{"compound": "Sb3AsSe6", "space_group": "P21/m, no. 11", "system": "2D sheet, number of layers: 1", "method": "r²SCAN+D4", "theoretical Eg [eV]": 0.8}
{"compound": "CaPt2Ga2", "space_group": "I4/mmm, no. 139", "system": "(100) facet, 8.2 Å thick", "method": "DFT-PBEsol", "theoretical Eg [eV]": 0.0}